Calculated properties

Compound	Symmetry	Case	Method	Result
ZrTa2W3	P2/m	on the lattice of TiTa2W3	DFT-HSE06	computed E_gap 0.0 eV
trigonal ZrHfNbN3	P3m1, #156	-	DFT-r2SCAN	E_form -1.7 eV per atom